At the r2SCAN ΔSCF level, an In atom (with a share of the trapped electrons; neighbours O at 2.13, 2.20, 2.23, 2.35 and 2.46 Å; nearest metal Ga at 2.72 Å; 3.21 Å from the defect) at interstitial H (charge -1; as a hydroxyl; nearest metals Ga at 2.6 Å, Ga at 2.6 Å, Zn at 3.1 Å, Zn at 3.1 Å and Zn at 3.2 Å) in a-InGaZnO4 model prepared by cooling at 3 K/ps (remark: not checked against measurements; a learned potential made the glass; metals trap two of the electrons, and in HSE06 such forms are almost never as stable as charge +1; includes a lasting rearrangement of the glass; without the cell's charged background, about 0.2 eV higher per unit of positive charge) shows an In 3d core-level binding energy shift relative to the In average in the defect-free film of -0.27 eV.
At the LAK ΔSCF on r2SCAN geometries level, an In atom (neighbours O at 1.99, 2.09, 2.15, 2.17 and 2.23 Å; nearest metal Zn at 2.93 Å; 2.33 Å from the defect) at an O vacancy (charge +2; the missing O was bonded to 3 In and 1 Zn; nearest metals In at 2.3 Å, In at 2.3 Å, Zn at 2.6 Å, In at 2.6 Å and In at 3.7 Å) in amorphous 5:1:3 indium-gallium-zinc oxide (remark: not checked against measurements; a learned potential made the glass; without the cell's charged background, about 0.2 eV higher per unit of positive charge) shows an In 3d core-level binding energy shift relative to the In average in the defect-free film of 0.08 eV.
According to PBEsol ΔSCF on r2SCAN geometries, a zirconium-on-indium substitution (Zr_In) in cubic diindium trioxide (charge +1, on the In site with 6 O at 2.13 to 2.23 Å, atom: In with 6 O at 2.16 to 2.24 Å, 3.4 Å from the defect) (remark: such values missed their lab check, which had only other elements) has an In 3d binding energy shift with respect to the corresponding site in the pristine bulk of 0.42 eV and an In 3d core-level binding energy shift relative to the average over In sites in the perfect crystal of 0.38 eV.
According to LAK ΔSCF on r2SCAN geometries, an In atom (neighbours O at 2.06, 2.08, 2.09, 2.09 and 2.38 Å; nearest metal In at 3.11 Å; 2.36 Å from the defect) at an O vacancy (charge +2; the missing O was bonded to 4 In; nearest metals In at 2.1 Å, In at 2.4 Å, In at 2.6 Å, In at 2.6 Å and Zn at 3.4 Å) in amorphous In-Ga-Zn oxide (In:Ga:Zn = 10:1:1) (remark: not checked against measurements; a learned potential made the glass; without the cell's charged background, about 0.2 eV higher per unit of positive charge) has an In 3d core-level binding energy shift relative to the In average in the defect-free film of 0.29 eV.
According to LAK ΔSCF on r2SCAN geometries, the nearest metal to an H on metal at an O vacancy holding one H (charge +1) in amorphous In-Ga oxide (In:Ga = 1:1) (remark: not checked against measurements; a learned potential made the glass; without the cell's charged background, about 0.2 eV higher per unit of positive charge; some sites include a lasting rearrangement of the glass) has an In 3d CLS (min. of 4 In sites, site BE minus average In BE in the defect-free film) of -0.15 eV and a shift in In 3d core-electron binding energy (ΔCEBE) from the In average of the film without defects, maximum of 4 indium sites of 0.33 eV.
According to LAK ΔSCF on r2SCAN geometries, an In atom (with a share of the trapped electrons; neighbours O at 2.12, 2.24, 2.31 and 2.32 Å; nearest metal In at 3.04 Å; 1.41 Å from the defect) at an O vacancy (charge 0; the missing O was bonded to 3 In; nearest metals In at 1.4 Å, In at 2.1 Å, In at 2.4 Å, In at 3.3 Å and In at 3.3 Å) in amorphous indium-zinc oxide (2:1 In:Zn) (remark: not checked against measurements; a learned potential made the glass) has an In 3d core-level binding energy shift relative to the In average in the defect-free film of -0.02 eV.
At the r2SCAN ΔSCF level, an In atom (with a share of the trapped electrons; neighbours O at 2.04, 2.11, 2.18 and 2.35 Å; nearest metal In at 2.94 Å; 2.14 Å from the defect) at an O vacancy (charge 0; the missing O was bonded to 4 In; nearest metals In at 1.9 Å, In at 2.1 Å, In at 2.2 Å, Ga at 3.3 Å and In at 3.6 Å) in amorphous indium-gallium oxide (1:2 In:Ga) (remark: not checked against measurements; a learned potential made the glass) shows an In 3d core-level binding energy shift relative to the In average in the defect-free film of -0.26 eV.
At the HSE06 ΔSCF on r2SCAN geometries level, an In atom (with a share of the trapped electrons; neighbours O at 2.15, 2.18, 2.19 and 2.28 Å; nearest metal In at 2.81 Å; 3.21 Å from the defect) at interstitial H (charge -1; as a hydroxyl; nearest metals Ga at 2.3 Å, In at 2.4 Å, In at 2.6 Å, Zn at 2.7 Å and In at 2.7 Å) in amorphous 4:1:1 indium-gallium-zinc oxide (remark: not checked against measurements; a learned potential made the glass; metals trap two of the electrons, and in HSE06 such forms are almost never as stable as charge +1; without the cell's charged background, about 0.2 eV higher per unit of positive charge) shows an In 3d core-level binding energy shift relative to the In average in the defect-free film of -0.31 eV.
At the LAK ΔSCF on r2SCAN geometries level, an In atom (neighbours O at 2.08, 2.09, 2.17, 2.24, 2.37 and 2.40 Å; nearest metal In at 3.01 Å) in amorphous 4:2:3 indium-gallium-zinc oxide (defect-free quenched configuration #2) (remark: not checked against measurements; a learned potential made the glass) shows an In 3d core-level binding energy shift relative to the In average in the defect-free film of 0.21 eV.
According to r2SCAN ΔSCF, an In atom (neighbours O at 2.07, 2.22, 2.25, 2.26 and 2.31 Å; H at 1.88 Å; nearest metal Ga at 2.97 Å; 1.88 Å from the defect) at an O vacancy holding one H (charge -1; as H on metal; the missing O was bonded to 2 In and 1 Ga; nearest metals Ga at 1.6 Å, In at 1.9 Å, In at 2.3 Å, In at 3.2 Å and Zn at 3.3 Å) in amorphous 1:2:1 indium-gallium-zinc oxide (remark: not checked against measurements; a learned potential made the glass; metals trap two of the electrons, and in HSE06 such forms are almost never as stable as charge +1; without the cell's charged background, about 0.2 eV higher per unit of positive charge) has an In 3d core-level binding energy shift relative to the In average in the defect-free film of 0.10 eV.
At the LAK ΔSCF on r2SCAN geometries level, an In atom (neighbours O at 2.06, 2.06, 2.14, 2.15 and 2.18 Å; nearest metal Zn at 3.18 Å; 2.43 Å from the defect) at interstitial H (charge +1; as a hydroxyl; nearest metals Zn at 2.3 Å, In at 2.4 Å, In at 2.5 Å, Zn at 2.6 Å and In at 3.0 Å) in amorphous 5:1:6 indium-gallium-zinc oxide (remark: not checked against measurements; a learned potential made the glass; without the cell's charged background, about 0.2 eV higher per unit of positive charge) shows an In 3d core-level binding energy shift relative to the In average in the defect-free film of 0.11 eV.
At the LAK ΔSCF on r2SCAN geometries level, an In atom (with a share of the trapped electrons; neighbours O at 2.13, 2.14, 2.17 and 2.52 Å; nearest metal Ga at 2.73 Å; 2.66 Å from the defect) at interstitial H (charge -1; as a hydroxyl; nearest metals Ga at 2.4 Å, Zn at 2.6 Å, In at 2.7 Å, In at 2.7 Å and Zn at 3.0 Å) in amorphous 1:3:6 indium-gallium-zinc oxide (remark: not checked against measurements; a learned potential made the glass; metals trap two of the electrons, and in HSE06 such forms are almost never as stable as charge +1; without the cell's charged background, about 0.2 eV higher per unit of positive charge) shows an In 3d core-level binding energy shift relative to the In average in the defect-free film of -0.33 eV.
According to r2SCAN ΔSCF on HSE06 geometries, an In atom (bonded to 4 As at 2.61 to 2.62 Å; 8.4 Å into the In0.5Ga0.5As from the interface) in a stack of overlayer of Al2O3 on (001)-oriented In0.5Ga0.5As terminated by arsenic atoms (remark: atoms' shifts narrowly missed their lab check; one small model of the interface; the alloy is an ordered stand-in) has an In 3d chemical shift from the average binding energy in the bulk-like region of the In0.5Ga0.5As of 0.00 eV.
At the HSE06 ΔSCF on r2SCAN geometries level, an In atom (with a share of the trapped electrons; neighbours O at 2.12, 2.12, 2.23, 2.33 and 2.64 Å; nearest metal In at 2.78 Å; 3.52 Å from the defect) at interstitial H (charge -1; as a hydroxyl; nearest metals Zn at 2.5 Å, Ga at 2.5 Å, Zn at 2.5 Å, In at 2.6 Å and In at 2.8 Å) in amorphous In-Ga-Zn oxide (In:Ga:Zn = 3:1:1) (remark: not checked against measurements; a learned potential made the glass; it may ionize in a larger cell; metals trap two of the electrons, and in HSE06 such forms are almost never as stable as charge +1; includes a lasting rearrangement of the glass; without the cell's charged background, about 0.2 eV higher per unit of positive charge) shows an In 3d core-level binding energy shift relative to the In average in the defect-free film of -0.53 eV.
According to r2SCAN ΔSCF, an In atom (with a share of the trapped electrons; neighbours O at 2.14, 2.27, 2.31 and 2.50 Å; nearest metal In at 2.93 Å; 2.01 Å from the defect) at an O vacancy (charge 0; the missing O was bonded to 2 In and 1 Ga; nearest metals In at 2.0 Å, In at 2.4 Å, Ga at 2.6 Å, Zn at 3.1 Å and In at 3.8 Å) in amorphous 1:1:2 indium-gallium-zinc oxide (remark: not checked against measurements; a learned potential made the glass) has an In 3d core-level binding energy shift relative to the In average in the defect-free film of -0.43 eV.
According to r2SCAN ΔSCF, an In atom (neighbours O at 2.08, 2.09, 2.12, 2.14, 2.26 and 2.27 Å; nearest metal In at 3.13 Å; 2.58 Å from the defect) at interstitial H (charge +1; as a hydroxyl; nearest metals In at 2.4 Å, In at 2.6 Å, In at 2.8 Å, In at 2.9 Å and In at 3.4 Å) in amorphous 3:1:2 indium-gallium-zinc oxide (remark: not checked against measurements; a learned potential made the glass; without the cell's charged background, about 0.2 eV higher per unit of positive charge) has an In 3d core-level binding energy shift relative to the In average in the defect-free film of -0.36 eV.